When a substitutionally disordered alloy of Ru0.5Mn0.5Si in P213 is calculated with DFT (r2SCAN), the energy of mixing is -2.1 meV/atom, the ΔH_mix/[x(1 − x)] is -0.017 eV per shared site, the net spin magnetic moment per atom is 0.69 μ_B/atom, the crystallographic density Dx is 6.94 g cm⁻³ and the relative excess volume V^E/V_Vegard is 2.2 %.

When a hafnium–sulfur defect pair (Hf_Si–S_O) in low quartz (silica) is calculated with DFT (r2SCAN) (remark: some electrons of Hf_Si–S_O(-2) may be the host's own; the host may rearrange around Hf_Si–S_O(-2)), the metastable (-/2-) charge transition level above the VBM is 6.13 eV.

We ran hybrid DFT (HSE06) on the (10-1) surface of CuMn(PO4)2 in P21/m (ending in 2 O over O, from the bulk band edges) and found that its electron affinity is 6.92 eV.

When C5H3CdN5O2 in P21/c is calculated with hybrid DFT (HSE06), the calculated bandgap in the monolayer limit is 3.44 eV.

When a nitrogen interstitial in ordered Ga0.25Al0.75N in Pm is calculated with r2SCAN with HSE06 band edges, the number of unpaired electrons in the +2 charge state is 1, the number of unpaired electrons in the +1 charge state is 2, the number of unpaired electrons in the 0 charge state is 1 and the number of unpaired electrons in the -1 charge state is 0.00.

We ran hybrid DFT (HSE06) on hydrogen at an interstitial site in ordered GaSb0.125As0.875 in F-43m and found that its (+/-) charge transition level above the VBM is 0.77 eV and its (+/-) charge transition level below the CBM is 0.14 eV.

We ran r2SCAN with HSE06 band edges on a lithium-on-calcium substitution in anorthite (CAS2) in P-1 (site 2i at 0.19 0.08 0.08) (remark: further charges may be stable) and found that its emission FWHM at room temperature for electron capture in charge state 0 is 0.88 eV.

When a manganese-on-zinc substitution in Ba3ZnON2 in P4/mmm is calculated with r2SCAN with HSE06 band edges (remark: further charges may be stable), the ZPL energy for hole capture by the 0 charge state is 0.71 eV, the relaxation energy E_rel (hole capture, initial charge 0) is 0.33 eV, the average phonon energy ⟨ħω⟩ for hole trapping at a defect of charge 0 is 29 meV, the lower bound to the Huang-Rhys S factor for hole capture at a centre in charge state 0 is 11.4, the classical hole capture barrier (q = 0) is 0.11 eV and the emission peak energy for radiative hole capture in charge state 0 is 0.38 eV.